the reaction SiH2I2* → SiH2I* + I* on Co/Si-terminated CoSi(100) precovered with 4.3 PF3 per nm², 1.17 nm² cell; rev-vdW-DF2 (remark: not checked against measurements); ΔE_r (each adsorbed species calculated separately) -0.70 eV
Si on As's site near the interface of Al2O3 on As-terminated In0.5Ga0.5As(001), 3.8 Å into the In0.5Ga0.5As from interface 1, the upper As-terminated (001) face of In0.5Ga0.5As against Al2O3; TASK (remark: one site in one model; shallow levels aren't counted); stable charge state across the In0.5Ga0.5As band gap -1 e
NbN (niobium nitride) (space group Fm-3m), stretched equally in all directions within (111), thickness unconstrained; PBEsol (remark: in r2SCAN the structure is unstable, or nearly so, even before it's strained); mean in-plane true stress σ_∥ (biaxial ε = 12%) 35.7 GPa; mean in-plane true stress σ_∥ (biaxial ε = 13%) 36.2 GPa; mean in-plane true stress σ_∥ (biaxial ε = 14%) 35.9 GPa; mean in-plane true stress σ_∥ (biaxial ε = 16%) 23.7 GPa
3C-gallium phosphide, H-H pair (H_i–H_i), charge state 0, D_2d symmetry; HSE06 at r2SCAN's lattice; bond length r(H–H) in the defect center (64-site supercell, one k point) 0.752 Å
the reaction Ru(dmbd)(CO)3* → Ru(CO)3* + dmbd* on Ru(10-15) precovered with 11.8 H per nm², 1.69 nm² cell, dmbd: 2,3-dimethylbutadiene; rev-vdW-DF2 (remark: this method missed its lab check on clean surfaces' barriers; the clean surface was searched harder than the layer; DFT didn't follow the whole path; it binds differently on the clean surface); transition-state energy relative to that on the clean surface, both referenced to the gas phase 2.19 eV
outdiffusion of fluorine at the TaSi2(10-12) surface with Si termination, F coverage 9.8 nm⁻² (10 per cell), least strongly bound atom, lowest-energy site at depth 2.15–4.3 Å → lowest-energy subsurface site at depth ≤ 2.15 Å, others stay on the surface; BEEF-vdW on rescaled rev-vdW-DF2 geometries (remark: not checked against measurements; the layer reconstructs the surface, and other reconstructions may be lower; metastable, as a structure with a displaced host atom lies lower; the saddle leads to a state with a displaced host atom; not the effective barrier, as the route passes a lower minimum that would trap the atom); saddle-point energy relative to the initial site, ZPE not included 0.71 eV
hexagonal gallium nitride, Be-Fe pair (Be_Ga–Fe_Ga), charge 0, spin 3, about C1 symmetry, nucleus: Ga with 4 N at 1.95 Å, 3.17 Å from the atom with the most spin; HSE06 (remark: a state with opposed spins is lower; not HSE06's ground state); C_Q(⁶⁹Ga) 3.17 MHz; η_EFG 0.02; site spin magnetisation (Voronoi-cell integration) 0.009 electrons; s-projected spin magnetization within the atom's PAW sphere 0.002 electrons; N_p↑ − N_p↓ in the atom's PAW sphere 0.004 electrons; atomic d spin population ρ_d (PAW sphere) 0.003 electrons
amorphous In2O3, O atom (bonded to 3 In; 2.89 Å from the defect) at interstitial H (charge -1; as a hydroxyl; nearest metals In at 2.6 Å, In at 2.7 Å, In at 2.7 Å, In at 2.9 Å and In at 3.5 Å); LAK on r2SCAN geometries (remark: such values missed their lab check; a learned potential made the glass; it may ionize in a larger cell; metals trap two of the electrons, and in HSE06 such forms are almost never as stable as charge +1; includes a lasting rearrangement of the glass); NQCC C_Q for ¹⁷O 4.92 MHz
AlGa3P4 (space group P-43m), Zr-for-Al substitution (Zr_Al), atomically ordered alloy; DD-RSH-CAM (remark: this method missed its lab check on levels); ZPL energy for hole capture by the 0 charge state 1.53 eV; Franck-Condon shift d_FC for capture of a hole by a center of charge 0 0.11 eV; luminescence band maximum for radiative capture of a hole by the defect with charge 0 1.42 eV; spectral width of the emission at T = 300 K (h⁺ capture, initial q = 0) 0.18 eV
fluorinated m-ZrO2(-111) with 18.0 F/nm², reaction Zr(HCOO)* + 3 F* → Zr vacancy + ZrF3(HCOO)(g) at a top Zr atom (originally bonded to 6 F; already out on the surface, 6.4 Å from its lattice site), restructured surface, 1.33 nm² supercell; HSE06-D3(BJ)//r2SCAN+rVV10 (remark: not checked against measurements; includes a rearrangement of the surface; the surface has many rebuilt forms, and lower ones may exist; the surface is metastable, as it has a lower form); energy to desorb the etch product 3.04 eV
InAlP2 (P-4m2) with S on 6.25% of the P sites (1.4×10²¹ cm⁻³), ordered alloy, periodic array of neutral dopants, at the undoped r2SCAN lattice, no spin-orbit coupling; TASK on r2SCAN geometries (remark: not checked against measurements); Fermi energy measured from the bottom of the conduction band for rigid filling of the undoped host bands with as many electrons 0.275 eV; DOS at the Fermi level in the rigid-band approximation (undoped host, same electron density) 6.9e+21 per eV per cm³
F-43m ZnSe host with sodium incorporated at 3.12% of the zinc lattice positions (6.9×10²⁰ cm⁻³), neutral dopants in a periodic supercell, undoped r2SCAN lattice parameters, without SOC; HSE06 on r2SCAN geometries (remark: this method missed its lab check); calculated energy gap change due to doping, between the band edges of host character 0.010 eV
polar orthorhombic (Pca21) Hf0.5Zr0.5O2 with Sr on 3.12% of the cation sites and compensating vacancies on 1.56% of the O sites, clamped to the polar phase's (111) plane at +3% biaxial strain, in its own lowest orientation, one quasi-random Zr16Hf15SrO63 cell; r2SCAN+rVV10; average AIM (Bader) charge of Sr 1.60 e; average AIM (Bader) charge of Hf 2.73 e; average AIM (Bader) charge of Zr 2.69 e; average AIM (Bader) charge of O -1.36 e
diamond-cubic Ge (space group Fd-3m), P on Ge's site next to a vacancy of Ge, at the measured lattice, charge -2, spin 1/2, about Cs symmetry, nucleus: Ge with 4 Ge at 2.45 to 2.46 Å, 4.32 Å from the atom with the most spin, mean of 2 alike; DD-PBE0 on HSE06 geometries (remark: probably depends on the cell's size; sensitive to the k-mesh; the isotropic part lacks core polarization); isotropic component of the germanium-73 hyperfine tensor -3.92 MHz; anisotropic ⁷³Ge hyperfine coupling constant b (A∥ = a + 2b) -0.97 MHz
polar orthorhombic (Pca21) Hf0.5Zr0.5O2 with Ca on 6.25% of the cation sites and compensating vacancies on 3.12% of the O sites, (001) film at -2% biaxial strain, one quasi-random Hf15Zr15Ca2O62 cell, uniform polarization reversal with the polar and spacer layers swapping roles; r2SCAN+rVV10 (remark: not checked against measurements); activation barrier for ferroelectric switching 64.8 meV per formula unit; relative energy of the reversed state (initial state = 0, dopants not redistributed) 55.8 meV per formula unit; ½ΔP on switching, c-axis component 51.4 μC cm⁻²
the reaction TiCpCl3* → TiCl3* + (Cp)* on Al-terminated Al3Ti(110) precovered with 7.1 CH3 per nm², 1.4 nm² cell; RPBE//rev-vdW-DF2 (remark: the layer has a lower arrangement that the search missed; the program warned about an electronic state; the layer rearranges into a lower form than its reference; the search may have missed a lower arrangement of the layer; the layer is metastable; only an estimate, as no saddle converged; it binds differently on the clean surface; the clean surface's value is doubtful); transition-state energy relative to that on the clean surface, both referenced to the gas phase 4.25 eV
gaseous CoH(cod)⁺, doublet, rearranged, cation of: (1,5-cyclooctadiene)hydridocobalt; ωB97X-D3(BJ) (remark: a ground state's spin is unsure); net Hirshfeld charge on the Co atom 0.47 e; Hirshfeld atomic spin population of cobalt 1.47
one Mg atom on substrate-free monolayer 1H-MoSe2 with a Mo-centred vacancy including three of its first-shell Se atoms (cut from the top face); RPBE on r2SCAN+rVV10 geometries (remark: the same calculation in r2SCAN+rVV10 missed its lab check); E_ads at the most favorable site, referenced to the isolated atom, positive for binding 2.08 eV; E_TS (through-sheet penetration, free atom = 0) -1.77 eV; energy of the lowest-energy site referenced to the adatom on the pristine sheet -2.07 eV; E_TS for penetration vs. adatom on the pristine sheet -1.76 eV
GaSb (gallium antimonide) (space group F-43m), [111] tensile test at a constant confining pressure of 8 GPa, other stresses relaxed, stress and strain measured from the hydrostatically compressed state; r2SCAN; d(Ga–Sb) of the most stretched bond at tensile strain ε = 0% 2.557 Å; d(Ga–Sb) of the most stretched bond at tensile strain ε = 1% 2.567 Å; d(Ga–Sb) of the most stretched bond at tensile strain ε = 2.5% 2.584 Å; d(Ga–Sb) of the most stretched bond at tensile strain ε = 5% 2.616 Å; d(Ga–Sb) of the most stretched bond at tensile strain ε = 7.5% 2.653 Å; d(Ga–Sb) of the most stretched bond at tensile strain ε = 10% 2.695 Å
beta-gallium oxide, Fe-In pair (Fe_Ga–In_Ga), charge +1, spin 2, on the Ga site with 6 O at a mean 2.00 Å and the Ga site with 6 O at a mean 2.00 Å, about C1 symmetry, nucleus: In with 6 O at 2.06 to 2.21 Å, part of the defect, 3.12 Å from the atom with the most spin; PBEsol on HSE06 geometries (remark: the ground state is unsure); quadrupolar coupling constant C_Q of ¹¹⁵In 157 MHz; site spin magnetisation (Voronoi-cell integration) 0.007 electrons
Sn on W's site beside an adatom of H in free-standing monolayer 2H-WS2; dielectric-dependent range-separated hybrid r2SCAN; upper limit of the stable charge-state range 1 e; smallest stable q (signed) -1 e
aqueous conversion of [Fe(C3H2O4)(OH)(H2O)2]⁻ (trigonal bipyramidal, quintet, ligand bound by 2 carboxyl O) to [Fe(C3H2O4)(OH)(H2O)3]⁻ (trigonal bipyramidal, quintet, ligand bound by 1 carboxyl O), balanced by liquid water; ligand, in any protonation state: malonate; LC-ωPBE-D3(BJ)/SMD//B3LYP-D4 with no outer waters (remark: not checked against measurements); ΔG° at 25 °C 34.2 kJ/mol
amorphous In-Ga-Zn oxide (In:Ga:Zn = 2:1:3), O atom (of a hydroxyl; neighbours Ga at 1.90 Å (which has 4 O), In at 2.61 Å (6 O); H at 0.984 Å; 0.98 Å from the defect) at interstitial H (charge +1; as a hydroxyl; nearest metals Ga at 2.4 Å, In at 2.6 Å, In at 2.7 Å, In at 2.8 Å and In at 3.1 Å), 1 eV broadening, energy scale calibrated to ZnO's measured peak; r2SCAN with half a core hole (remark: such values missed their lab check; a learned potential made the glass); O K-edge absorption onset at a cross section of 0.25 Mb 532.94 eV; O K-edge absorption centroid position in the 528–548 eV window 539.84 eV; O K-edge XAS peak position (1st of 2 peaks) 540.4 eV; energy of the 2nd of 2 peaks in the O K-edge XANES 546.1 eV
hydroxylated m-HfO2(-111) with terminal and bridging OH coverages of 2.3 and 2.3 nm⁻², surface O atom (bonded to 2 Hf, and to In of the adsorbate; 0.7 Å below the adsorbate-free surface's top heavy atom) beside the adsorbed product of the step O-H* + InMe3 → O-InMe2* + CH4, surface concentration Γ = 0.76 nm⁻²; r2SCAN on r2SCAN+rVV10 geometries (remark: the product may have lower forms); ground-state partial charge on O from Bader analysis -1.29 e; QTAIM charge of O in the presence of the core hole, including the hole's charge -0.79 e